With r2SCAN meta-GGA, we obtain for a Ga atom (bonded to 4 O; 3.30 Å from the defect) at an O vacancy holding one H (charge -1; as H on metal; the missing O was bonded to 2 Ga and 1 Zn; nearest metals Ga at 1.8 Å, Ga at 1.9 Å, Ga at 3.1 Å, Ga at 3.1 Å and Zn at 3.3 Å) in gallium zinc oxide (amorphous, 2 Ga per 1 Zn) (remark: such values missed their lab check; a learned potential made the glass; metals trap two of the electrons) a quadrupole coupling C_Q of ⁷¹Ga of 29.2 MHz and a field-gradient asymmetry η of 0.74. Calculations on a Ga substitutional on Ti in TiSi (Pnma, orthorhombic) with r2SCAN meta-GGA yield a Bader charge of Ga of 0.31 e, a magnetic moment of Ga of 0 μB, a relaxation volume of 2.8 Å³, a shortest Ga-Si distance of 2.41 Å and a shortest Ga-Ti distance of 2.92 Å. With transition-state theory on PBEsol with r2SCAN+rVV10's prefactor, we obtain for a single Co adatom on the Cu(100) surface whose outermost layer is one-quarter Pd (remark: not checked against measurements; the added element's arrangement is assumed) a rate per path of hopping in the easiest direction (25 °C) of 0.47 s⁻¹, a rate per path of hopping in the easiest direction (100 °C) of 190 s⁻¹, a rate per path of hopping in the easiest direction (250 °C) of 170000 s⁻¹ and a rate per path of hopping in the easiest direction (400 °C) of 7.3e+06 s⁻¹. With HSE06 ΔSCF on r2SCAN+rVV10 geometries, we obtain for an F atom (in F6Mo; bonded to Mo, and to Ga of the surface; one of 2 alike) of reacted MoF6 (turned into F6MoO (with O from the slab, on Ga)) on GaN(0001) with 75% OH and 25% H₂O on the top-layer Ga sites (coverage 0.95 × 10¹⁴ cm⁻²) (remark: its lab check passed, but had no case like this; the slab has an unscreened polarization field; the surface is metastable, as it has a lower form; the slab's own field lowers the top's lines by roughly 0.2 eV against the substrate's; other products may be lower) a core-level F 1s binding energy (from the vacuum level of the adsorbate-free surface, calibrated to one measured line) of 689.96 eV. With harmonic transition-state theory on rev-vdW-DF2, we obtain for the reaction CH3CO* → CH2CO* + H* on Pt(111) (remark: this method missed its lab check on barriers) a log10 of the forward rate constant in s⁻¹ (200 °C) of 4.1, a log10 of the forward rate constant in s⁻¹ (300 °C) of 5.7, a log10 of the forward rate constant in s⁻¹ (400 °C) of 6.8 and a log10 of the backward rate constant in s⁻¹ (300 °C, per site at unit coverages) of 4.8. Calculations on lithium in place of an niobium atom in amorphous NbN (avg. over sites) with RPBE on r2SCAN geometries (remark: not checked against measurements; a learned potential made the glass) yield a substitution energy (against bulk Li and bulk Nb) of 0.15 eV. With BEEF-vdW on rev-vdW-DF2 geometries, we obtain for an ordered monolayer of the silanetriol C11H26O4Si (O-H* + R-Si(OH)3 → O-Si(OH)2R* + H2O, R = 11-hydroxyundecyl) on 4H-SiC(0001), with one OH on each top Si atom (remark: not checked against measurements; on the hexagonally stacked one of this polytype's two terraces; the silanes aren't cross-linked; a small difference, which magnifies errors) a reaction energy per added molecule (on going from 3.49 to 4.07 per nm², negative if favourable) of -0.4 eV and a reaction energy per added molecule (on going from 4.07 to 4.88 per nm², negative if favourable) of 3.0 eV. With HSE06 hybrid DFT, we obtain for Cl on Se's site next to N on Se's site in zinc-blende ZnSe (F-43m) (in its lowest form at each charge) (remark: not checked against measurements) a lowest principal value of the elastic dipole (positive if it expands the crystal) (charge 0) of -10.7 eV, a middle principal value of the elastic dipole (positive if it expands the crystal) (charge 0) of -10.6 eV and a highest principal value of the elastic dipole (positive if it expands the crystal) (charge 0) of -7.0 eV. With r2SCAN+rVV10, we obtain for the band of the Hf-O stretch of OH bonded to Hf (mixed with the bend of OH bonded to Hf; the 2nd highest in wavenumber of 3 such; one mode per cell) at the reacting site before the step Hf-O-H* + GaMe3 → Hf-O-GaMe2* + CH4 (earlier: HfCl4 binds at O-H and loses Cl as HCl, then H2O replaces the grafted group's Cl with OH, releasing HCl (three times)) on Q³ α-cristobalite SiO₂(101) surface (4.9 SiOH nm⁻²) (slab model with a cell area of 1.6 nm²) (remark: such values missed their lab check in r2SCAN+rVV10; less sure, as it couples to atoms that were held) a harmonic wavenumber of 616 cm-1. Calculations on a 3-atom manganese nucleus on the clean TaC(100) surface (not reacted with the substrate) with RPBE (remark: the same calculation in r2SCAN+rVV10 missed its lab check; its magnetic state differs between methods) yield an energy of the heaped or upright form less the flat-lying form of 0.44 eV. With r2SCAN with semicore states, we obtain for an O atom (bonded to 1 Ga and 2 Zn at 1.80 to 1.92 Å) in amorphous multicomponent oxide with In, Ga and Zn cations in a mole ratio of 3:2:1 (non-defective cell, melt-quench realization 5) (remark: such values missed their lab check; a learned potential made the glass) a quadrupole coupling C_Q of ¹⁷O of 5.41 MHz. Calculations on a Ga atom (bonded to 5 O at 1.86 to 2.06 Å) (the lower in coupling of 2 such) in indium gallium oxide (amorphous, 1 In per 2 Ga) (non-defective cell, melt-quench realization 8) with LAK on r2SCAN geometries (remark: such values missed their lab check; a learned potential made the glass) yield a quadrupole coupling C_Q of ⁷¹Ga of -14.7 MHz. Calculations on an O atom (bonded to 2 In and 2 Zn; 3.87 Å from the defect) at interstitial H (charge +1; as a hydroxyl; nearest metals Ga at 2.4 Å, Zn at 2.5 Å, Ga at 2.7 Å, Zn at 2.8 Å and In at 2.9 Å) in amorphous multicomponent oxide with In, Ga and Zn cations in a mole ratio of 1:1:2 with r2SCAN meta-GGA (remark: not checked against measurements; a learned potential made the glass; without the cell's charged background, about 0.2 eV higher per unit of positive charge; with the core hole its sign may differ) yield an initial-state O 1s binding-energy shift (relative to its element's mean in the defect-free film) of 0.17 eV and an initial-state O 1s binding-energy shift (relative to the same atom without the defect) of 0.09 eV. With r2SCAN ΔSCF on r2SCAN+rVV10 geometries, we obtain for an F atom (bonded to Mo; F-Mo 1.83 Å; one of 2 alike) of intact adsorbed MoF6 on bare anatase TiO2(101) (coverage 0.86 per nm²) (remark: its lab check passed, but had no case like this; at best metastable, as a reacted form is lower) a core-level F 1s binding energy (from the vacuum level of the adsorbate-free surface, calibrated to one measured line) of 690.72 eV. Calculations on CH₂C(CH)NCCHN* dissociation to CH₂C(C)NCCHN* + H* on the CoSi₂(110) surface exposing both Co and Si with harmonic transition-state theory on RPBE//rev-vdW-DF2 yield a log10 of the forward rate constant in s⁻¹ (200 °C) of -2.9, a log10 of the forward rate constant in s⁻¹ (300 °C) of 0.0, a log10 of the forward rate constant in s⁻¹ (400 °C) of 2.1 and a log10 of the backward rate constant in s⁻¹ (300 °C, per site at unit coverages) of 8.2. Calculations on the reaction CH3OH* → CH2OH* + H* on Ru(0001) precovered with 11.8 F per nm² (1.02 nm² cell) with r2SCAN+rVV10//rev-vdW-DF2 (remark: not checked against measurements; the layer rearranges into a higher form than its reference, and a lower one may exist) yield a reaction energy (each species adsorbed separately) of 1.47 eV. With DFT (PBEsol), we obtain for wurtzite GaN alloyed with Zn and Ge at 25% and 25% of the cation sites, respectively (no applied stress, one SQS realization with cell contents Ga₂₄Zn₁₂Ge₁₂N₄₈) (remark: the same calculation in r2SCAN+rVV10 missed its lab check) an optical permittivity perpendicular to c of 6.49 and an optical permittivity along c of 6.73. Calculations on the gas-phase ion-pair formation e⁻ + WCl4(OiPr)2 → WCl4(OiPr)⁻ + OiPr⁺ (rearranged) + e⁻ with r2SCAN-D4//ωB97X-D3(BJ) (remark: not checked against measurements) yield a thermochemical threshold energy at 0 K of 6.31 eV. Calculations on an interstitial Ti atom in Ge (at the measured lattice, charge +1, spin 3/2, about Td symmetry, nucleus: Ge with 4 Ge at 2.44 to 2.52 Å and 1 Ti at 2.88 Å, 2.88 Å from the atom with the most spin, mean of 6 alike) with DD-PBE0 on HSE06 geometries (remark: the isotropic part lacks core polarization) yield an isotropic ⁷³Ge hyperfine coupling a of 0.53 MHz and an axial ⁷³Ge hyperfine coupling b (A∥ = a + 2b) of -1.42 MHz. With HISS, we obtain for a Nb substitutional on In in InP (spin state with total moment 1 μB for defect charge +1 and 2 μB for defect charge 0) a mass-weighted displacement ΔQ between the charge states (+1/0) of 1.46 amu^½ Å and a largest displacement of an atom between the charge states (+1/0) of 0.06 Å. Calculations on interstitial O near the interface of amorphous HfO2 on amorphous InGaZn4O7 (0.1 Å into the amorphous HfO2 from interface 2, bonded to 1 O at charge +2, bonded to 2 Hf + 1 In at charge -2) with HSE06 hybrid DFT (remark: one site in one model; the defect moves or rebonds away from this site; its depth differs with its charge; this method missed its lab check) yield an effective correlation energy U (charge 0) of 0.87 eV. With RPBE on rescaled r2SCAN geometries, we obtain for a freestanding 4.12 nm thick membrane with (001) surface orientation, made of NbAs (I4₁md, tetragonal) (Nb-terminated upper face, dissimilar lower face, 28 atomic layers) (remark: not checked against measurements) an excess energy over the bulk crystal (0 K) of 0.093 eV/atom and an excess energy per nominal surface area (0 K) of 1.71 J/m². Calculations on Al self-interstitial migration along the CsCl-type RuAl Σ3[1-10](112) STGB with r2SCAN meta-GGA (remark: not checked against measurements; the defect's lowest form includes an antisite, and might come apart) yield a segregation energy from the same defect in bulk RuAl (negative if bound) of -0.84 eV. Calculations on the gas-phase dissociative ionization e⁻ + TeCl(SMe) → TeCl + SMe⁺ (rearranged) + 2 e⁻ with PBE0-D3(BJ)//ωB97X-D3(BJ) (remark: not checked against measurements) yield a thermochemical threshold energy at 0 K of 10.25 eV.